Within r2SCAN+rVV10, an N atom (in a molecule with no bond to the surface; bonded to 2 C and Hf; accepting an H bond from O; one of 4 alike) of intact adsorbed Hf(NEtMe)4 on (0001)-oriented α-Al₂O₃ with its surface hydroxylated to 15.3 bridging OH per nm² (coverage 0.73 per nm²) is found to have a shortest N–C bond length of 1.46 angstrom, a longest N–C bond length of 1.47 angstrom, an interatomic distance between bonded N and Hf atoms of 2.07 angstrom, a hydrogen-bond distance to the H of the donor O–H group of 2.24 angstrom and a z coordinate relative to the highest non-hydrogen atom of the slab without adsorbate of 3.1 angstrom.

An N atom (bonded to 2 C and Zr, and to Si of the surface; one of 2 alike) of intact adsorbed Zr(NEtMe)4 on clean Si(100)-p(2×2) surface with asymmetric dimers (coverage 0.42 per nm²) was studied in r2SCAN+rVV10 (remark: partly dissociated, with a bond stretched by over 18%), where its shortest N–C bond length equals 1.48 angstrom, its longest N–C bond length equals 1.49 angstrom, its interatomic distance between bonded N and Zr atoms equals 2.43 angstrom, its length of the N-Si bond to the substrate equals 1.85 angstrom and its z coordinate relative to the highest non-hydrogen atom of the slab without adsorbate equals 1.3 angstrom.

An N atom (in C6H18N3Sn; bonded to 2 C and Sn; one of 2 alike) of the adsorbed product of the step O-H* + Sn(NMe2)4 → O-Sn(NMe2)3* + HNMe2 on hydroxylated wurtzite ZnO(10-10), with 3.0 terminal OH, 3.0 bridging OH and 3.0 H2O per nm² (coverage 0.75 per nm²) was studied in r2SCAN+rVV10 (remark: the product may have lower forms), where its shortest N–C bond length equals 1.44 angstrom, its longest N–C bond length equals 1.45 angstrom, its interatomic distance between bonded N and Sn atoms equals 2.06 angstrom and its z coordinate relative to the highest non-hydrogen atom of the slab without adsorbate equals 2.5 angstrom.